Calculated properties

Within r²SCAN, Y6Ni2Ag in Immm is found to have a mean Bader charge (Y) of 1.07 e, a mean Bader charge (Ni) of -2.00 e and a mean Bader charge (Ag) of -2.39 e. Zr4C2Bi in R-3m was studied in r²SCAN, where its states at the Fermi level equals 0.43 per eV per atom. Within r²SCAN, K2Ag3F8 in P4/mmm is found to have a field gradient Vzz (K) of -0.09 ×10²¹ V/m², a field gradient's asymmetry (K) of 0.00, a quadrupole coupling size (K) of 0.138 MHz and a highest NQR line (K) of 0.069 MHz. Within r²SCAN, Nd2Be2SiO7 in P-42_1m is found to have a mean Bader basin volume (Nd) of 16.0 Å³, a mean Bader basin volume (Be) of 1.4 Å³, a mean Bader basin volume (Si) of 2.8 Å³ and a mean Bader basin volume (O) of 14.1 Å³.